When cerium substituting for gallium in GaN (direction-averaged, q = +1, n$_{def}$ = 1e20 cm⁻³, carrier-phonon scattering not included) is calculated with PBEsol (partly with r2SCAN force constants) + T-matrix and Boltzmann transport (remark: the same calculation in r2SCAN missed its lab check on dopants that give free carriers; the defect's scattering is probably a little low), the phonon thermal conductivity at 200 K is 107 W/m-K, the phonon thermal conductivity at 400 K is 69.3 W/m-K and the phonon thermal conductivity at 600 K is 52.1 W/m-K.

When Re_Ta in a-Ta$_{50}$N$_{32}$O$_{18}$ (avg. over sites) is calculated with r2SCAN meta-GGA (remark: not checked against measurements; a learned potential made the glass; only 2 sites gave a value; sites were chosen for an easy hop of the host's atom), the energy gained on bringing a Ta vacancy from far away to a neighbouring site is -0.02 eV and the vacancy-mechanism activation energy referenced to Ta self-diffusion, ΔE$_m$ − E$_b$ with E$_b$ positive for attraction is 0.71 eV.

We ran DD-PBE0 on HSE06 geometries on a potassium interstitial in α-quartz SiO$_2$ (P3$_2$21) (charge 0, spin 1/2, about C1 symmetry, nucleus: K with 7 O at 2.40 to 2.76 Å, part of the defect, 2.93 Å from the atom with the most spin) (remark: this charge is never the stable one; the isotropic part lacks core polarization) and found that its A$_{iso}$(³⁹K) is 2.03 MHz and its anisotropic ³⁹K hyperfine constant b (A∥ = a + 2b) is 0.10 MHz.

When the complex formed by carbon substituting for aluminum and hafnium substituting for aluminum in corundum (Al$_2$O$_3$) (charge +2, atom: C with 3 O at 1.30 Å, part of the defect) is calculated with r2SCAN ΔSCF (remark: such values missed their lab check; less sure, as charge may have moved towards the hole), the C 1s core-level binding energy shift relative to substitutional C on the Al site in charge state +1 is 0.31 eV and the final-state component of the C 1s CLS (vs. C_Al with q = +1) is 0.05 eV.

We ran rev-vdW-DF2 on Ni(CH$_2$CHCH$_2$)$_2$ on the Ni-terminated (100) surface of δ-Ni$_2$Si (axes b < a < c) bearing 5.7 Cl atoms per nm² (supercell area of 1.05 nm²) (remark: this method missed its lab check on clean surfaces) and found that its adsorption energy E$_{ads}$ (negative = bound) is -1.68 eV.

When an O atom (bonded to 3 Ga; 2.76 Å from the defect) at an O vacancy holding one H (charge -1; as H on metal; the missing O was bonded to 2 Ga and 1 Zn; nearest metals Ga at 1.4 Å, Zn at 1.8 Å, Ga at 2.2 Å, Ga at 3.1 Å and Ga at 3.2 Å) in amorphous GaZnO_x (Ga/Zn = 2/1) is calculated with HSE06 on r2SCAN geometries (remark: such values missed their lab check; a learned potential made the glass; metals trap two of the electrons), the C_Q(¹⁷O) is 6.33 MHz.

When the elementary step *SiClI$_2$ → *SiClI + *I over Sc/Si-terminated ScSi(010) (lattice parameters ordered c < a < b) is calculated with harmonic transition-state theory on RPBE//rev-vdW-DF2 (remark: further bonds break past the saddle), the log10(k$_f$/s⁻¹) at 200 °C is 11.7, the log10(k$_f$/s⁻¹) at 300 °C is 11.8, the log10(k$_f$/s⁻¹) at 400 °C is 11.9 and the log10 of the reverse rate constant in s⁻¹ at 300 °C, per site at unit coverages is 1.7.

When an As vacancy in the interface region of Al$_2$O$_3$ on As-terminated GaAs(001) (3.6 Å into the GaAs from interface 1, the upper As-terminated (001) face of GaAs against Al2O3, at a site bonded to 4 Ga) is calculated with HSE06 hybrid DFT (remark: one site in one model; one charge is only metastable; includes a wider rearrangement of the stack; the defect moves or rebonds away from this site; this method missed its lab check; includes rebonding), the offset ΔQ of the potential energy minima in the configuration coordinate diagram, +3/+1 is 20.1 amu^½ Å.

We ran LAK ΔSCF on r2SCAN geometries on an O atom (neighbours Ga at 1.91 Å (which has 5 O), Ga at 1.97 Å (6 O), Ga at 2.02 Å (5 O), Zn at 2.17 Å (5 O)) in amorphous mixed oxide of indium, gallium and zinc in the atomic proportions 1:4:1 (non-defective cell, melt-quench realization 7) (remark: not checked against measurements; a learned potential made the glass) and found that its O 1s core-level shift (CLS) from the mean O binding energy in the pristine film is -0.69 eV.

We ran RPBE on Si diffusion along the (11-24)[1-100] symmetric tilt grain boundary in hcp Ru (remark: the same calculation in r2SCAN missed its lab check) and found that its Q = E$_f$ + E$_m$ along [1-100] (E$_f$ = 0 if no defect must form) is 2.45 eV, its Q = E$_f$ + E$_m$ along [22-4-3] (E$_f$ = 0 if no defect must form) is 2.03 eV, its minimum activation energy over directions, referenced to bulk diffusion is -1.98 eV and its segregation-corrected activation energy difference, Q$_{gb}$ + E$_{seg}$ − Q$_{bulk}$ (easiest direction) is -3.11 eV.

When the (110) surface of Ir (Fm-3m) (unreconstructed) is calculated with LDA on rescaled PBEsol geometries (remark: not checked against measurements), the workfunction is 5.3 eV. Experimentally, Ir (fcc, Fm-3m) has a work function of 5.42 eV (single crystal, (110) face, field emission retarding potential).

We ran DD-r2SCAN on the complex formed by boron substituting for silicon and a nitrogen-site vacancy in beta-Si$_3$N$_4$ (N site, CN = 3 (Si), d$_{avg}$ = 1.73 Å, M = 1 μB (q = +1), 0 μB (q = 0)) (remark: one charge is never the lowest (negative U)) and found that its (+/0) donor level above the valence band is 1.42 eV and its (+/0) donor level below the conduction band is 5.53 eV.

When a surface O atom (bonded to H and 3 Hf; 3.5 Å below the adsorbate-free surface's top heavy atom) beside reacted HCOOH (split into CHO2 (on Hf) and H (on O)) on F-terminated amorphous HfO$_2$ (6.7 F nm⁻²) (adsorption density 0.84 nm⁻²) is calculated with r2SCAN on r2SCAN+rVV10 geometries (remark: one small patch, and a learned potential made the glass; the surface is metastable, as it has a lower form; other products may be lower), the ground-state QTAIM charge of O is -1.35 e and the net Bader charge of the core-ionized oxygen atom, core-hole charge included is -0.88 e.

We ran ωB97M-V/SMD//B3LYP-D4 on the transformation of SiF(OH)$_2$(CH$_3$) plus NH$_2$OH into CH$_4$ plus SiF(OH)$_2$(ONH$_2$) under aqueous conditions (1 M in pure H2O, no dissociation, no explicit solvent waters) (remark: checked against only a few measurements) and found that its ΔG at 25 °C is -78.4 kJ mol⁻¹ and its electronic reaction energy is -80.7 kJ mol⁻¹.

We ran r2SCAN+rVV10 on a 5-atom Ni cluster on bare wurtzite ZnO(10-10) (lowest form found, unreacted with the surface) (remark: this method missed its lab check) and found that its ΔE per atom relative to bulk metal is 1.44 eV and its binding energy per atom relative to free atoms (positive = bound) is 3.41 eV.

When the reaction Ta-N + H2 → Ta-H + H-N of one molecule with one Ta-N bond in Ta$_3$N$_5$ in non-crystalline form (minimum from a search over such bonds) is calculated with r2SCAN+rVV10 (remark: this method missed its lab check on reaction energies; a learned potential made the glass; the search is unsure in glasses with a metal; the attacked bond doesn't fully break), the product-state energy with the free molecule plus empty glass as the zero of energy (negative = more stable) is -0.37 eV.

When a surface Ti atom (bonded to 5 O, and to C of the adsorbate; 0.7 Å below the adsorbate-free surface's top heavy atom; one of 2 alike) beside intact adsorbed MgCp2 on pristine (101) facet of anatase TiO$_2$ (adsorption density 0.86 nm⁻²) is calculated with HSE06 ΔSCF on r2SCAN+rVV10 geometries (remark: its lab check passed, but had no case like this; partly dissociated, with a bond stretched by over 18%; less sure, as electrons probably drifted into a level that the hole pulls down; less sure for a transition metal in a compound), the Ti 2p3/2 relative binding energy (substrate line set to zero) is -0.58 eV.

When an O atom (bonded to 2 Ga and 1 Zn; 3.37 Å from the defect) at an O vacancy holding two H (charge 0; as two H on metals; the missing O was bonded to 2 Ga and 1 Zn; nearest metals Ga at 1.7 Å, Zn at 2.6 Å, Ga at 2.6 Å, Ga at 3.1 Å and Ga at 3.1 Å) in amorphous mixed oxide of indium, gallium and zinc in the atomic proportions 1:2:1 is calculated with HSE06 on r2SCAN geometries (remark: such values missed their lab check; a learned potential made the glass; includes a lasting rearrangement of the glass), the C_Q(¹⁷O) is 5.06 MHz.

We ran DFT (PBEsol) on a cluster of 5 Mg atoms on the bare RuO$_2$(110) surface (lowest-energy structure found, unreacted with the surface) (remark: the same calculation in r2SCAN+rVV10 missed its lab check; a larger cell may hold a lower, longer shape; rests on an intact structure that is metastable against reacting with the surface; the slab's magnetism may be an artefact) and found that its cluster binding energy per atom vs. separated adatoms on the surface (positive = bound) is -0.05 eV, its single-atom removal energy, referenced to an isolated adatom on the surface is -0.60 eV, its ΔE per atom relative to bulk metal is -1.24 eV, its binding energy per atom relative to free atoms (positive = bound) is 2.96 eV and its fragmentation energy into adsorbed clusters of 3 and 2 atoms is -0.67 eV.

When wurtzite AlN with Mg on 12.5% of the cation sites and W on 4.17% of the cation sites (stress-free, one quasi-random Al40Mg6W2N48 cell, uniform polarization reversal through the layered hexagonal structure) is calculated with DFT (PBEsol) (remark: the same calculation in r2SCAN+rVV10 missed its lab check; real films switch at far lower fields), the intrinsic coercive field from the maximum slope of the switching path, forward is 16.7 MV/cm and the intrinsic coercive field for backward switching, from the steepest slope of the energy path is 17.3 MV/cm.

When an O atom (bonded to 3 In and 1 Zn; 3.39 Å from the defect) at interstitial H (charge -1; as a hydroxyl; nearest metals Zn at 2.5 Å, In at 2.6 Å, In at 2.6 Å, Ga at 2.6 Å and In at 2.9 Å) in amorphous mixed oxide of indium, gallium and zinc in the atomic proportions 3:1:1 is calculated with r2SCAN meta-GGA (remark: such values missed their lab check; a learned potential made the glass; metals trap two of the electrons, and in HSE06 such forms are almost never as stable as charge +1; includes a lasting rearrangement of the glass), the C_Q(¹⁷O) is 1.82 MHz and the asymmetry η$_Q$ of the quadrupole coupling tensor is 0.76.

When an O atom (bonded to 1 In, 1 Ga and 1 Zn; 2.66 Å from the defect) at an O vacancy with one H 6.0 Å away (charge -1; as H on metal; the missing O was bonded to 1 In and 2 Ga; the metals nearest to the vacant site are In at 2.0 Å, Zn at 2.3 Å, Ga at 2.5 Å, Ga at 3.0 Å and In at 3.1 Å) in amorphous mixed oxide of indium, gallium and zinc in the atomic proportions 2:3:1 is calculated with LAK on r2SCAN geometries (remark: such values missed their lab check; a learned potential made the glass; it may ionize in a larger cell; metals trap two of the electrons, and in HSE06 such forms are almost never as stable as charge +1), the C_Q(¹⁷O) is 3.93 MHz.

We ran r2SCAN+rVV10 on Hf$_{0.5}$Zr$_{0.5}$O$_2$ with the monoclinic P21/c structure and dual cation substitution by Al (12.5%) and Mo (6.25%) (fully relaxed, single Hf$_{13}$Zr$_{13}$Al$_4$Mo$_2$O$_{64}$ SQS) and found that its Bader charge of Al (average) is 2.59 e, its Bader charge of Hf (average) is 2.72 e, its Bader charge of Zr (average) is 2.68 e, its Bader charge of Mo (average) is 2.84 e and its Bader charge of O (average) is -1.35 e.

We ran r2SCAN+rVV10 on one Nb atom on substrate-free monolayer 1H-MoTe$_2$ with an isolated O_Te point defect in the top Te sublayer (adsorption from the upper side, relaxed) (remark: this method missed its lab check) and found that its height above the mid-plane of the sheet is 2.50 Å.

We ran HSE06 hybrid DFT on H at an interstitial site near the interface between (001)-oriented bixbyite In$_2$O$_3$ and an amorphous Al$_2$O$_3$ overlayer (1.3 Å into the bixbyite In2O3 from interface 2, bonded to 1 O at charge +1, bonded to 1 In at charge -1, Fermi level at the VBM of bixbyite In2O3, against H2 molecules) (remark: one site in one model; its depth differs with its charge; not checked against measurements) and found that its defect formation energy in charge state -1 is 4.94 eV.

We ran HISS on a Si dangling bond back-bonded to three C atoms near the SiO$_2$/4H-SiC(11-20) interface (0.8 Å into the 4H-SiC from interface 1, total charge 0, reaction: Si-H + H2O → Si-OH + H2) (remark: one path at one site in one model; the reactants have a lower arrangement; not checked against measurements) and found that its E$_{rel}$ of the initial state (ref. charge-neutral passivated site alone and free H$_2$O) is -0.11 eV.

We ran rev-vdW-DF2 on the band of the Ga-O stretch of OH bonded to Ga (one mode per cell) at the reacting site before the step O-H* + SiH3(NiPr2) → O-SiH3* + HNiPr2 on OH-terminated amorphous InGaZnO$_4$ (6.9 OH nm⁻²) (1.2 nm² surface cell) (remark: one small patch, and a learned potential made the glass) and found that its mean length of the bonds involved in the stretch is 1.807 Å.

We ran ωB97M-V/SMD//B3LYP-D4 on aqueous Al-N scission with HF as the etching species (Al(OH)F(H$_2$O)-NHAl(OH)$_2$(H$_2$O) cluster for AlN) (3 extra explicit H2O, [etchant] = 1 M, incoming ligand coordinates to the metal first) (remark: this method missed its lab check; includes the metal's uptake of water; the metal may hold too few waters; forms with a further bridge, which can be much lower, were left out) and found that its reactant-complex free energy at 25 °C, referenced to the free reactants is -32.0 kJ mol⁻¹, its relative Gibbs energy of TS1 (Al-F formation, 25 °C, separated reactants taken as zero) is 4.6 kJ mol⁻¹, its G$_{rel}$ of the intermediate after coordination of a new non-water ligand to the metal and before bond cleavage (25 °C, reference: separated reactants) is -57.7 kJ mol⁻¹, its ΔG of TS2 vs. separated reactants (Al–N cleavage, 25 °C) is -0.2 kJ mol⁻¹ and its G(product complex) − G(separated reactants) at 25 °C is -92.6 kJ mol⁻¹.

When monolayer NbOI$_2$ in the NbOI$_2$-type structure (ε$_{halogen}$-bridged = +4%, other axis fixed, relaxed from a polar start) is calculated with r2SCAN meta-GGA (remark: the same calculation in r2SCAN+rVV10 missed its lab check), the metal polar displacement along the M–O chain axis is 0.131 Å.

We ran r2SCAN+rVV10 on rescaled rev-vdW-DF2 geometries on penetration of atomic oxygen into the aluminum-terminated (100) surface of NiAl (10.6 O/nm² (7/cell), weakest-bound adatom, surface → subsurface (≤ 2.15 Å deep), most stable site of each, rest on the surface) (remark: not checked against measurements; the layer reconstructs the surface, and other reconstructions may be lower; metastable, as a structure with a displaced host atom lies lower; a whole plane shifted sideways, so it may depend on the slab's size; the saddle leads to a state with a displaced host atom) and found that its overall classical barrier height (ZPE excluded) is 1.55 eV.

When the reaction CH3CH2OH* → CH3CH2O* + H* on Rh(111) precovered with 1.9 acac per nm² (1.57 nm² cell, acac: acetylacetonate) is calculated with harmonic transition-state theory on rev-vdW-DF2 (remark: this method missed its lab check on clean surfaces' barriers; the barrier may be too high, as the path starts above the reactants' lowest state), the log10(k$_f$/s⁻¹) at 200 °C is 4.7, the log10(k$_f$/s⁻¹) at 300 °C is 6.2, the log10(k$_f$/s⁻¹) at 400 °C is 7.2 and the log10 of the reverse rate constant in s⁻¹ at 300 °C, per site at unit coverages is 6.3.

We ran PBEsol on HSE06 geometries on the complex formed by gallium substituting for magnesium and gallium substituting for magnesium in MgO (charge -1, spin 1/2, about C2h symmetry, nucleus: O with 4 Mg at 1.90 to 2.12 Å and 1 Ga at 2.13 Å, 2.13 Å from the atom with the most spin, mean of 2 alike) (remark: this charge is never the stable one) and found that its ¹⁷O isotropic hyperfine coupling constant is 3.19 MHz, its axial component of the ¹⁷O hyperfine tensor, (A∥ − A$_{iso}$)/2 is -8.66 MHz, its ¹⁷O nuclear quadrupole coupling e²Qq/h is 2.29 MHz and its ∫(ρ↑ − ρ↓) dV over the atom's Voronoi cell is 0.048 electrons.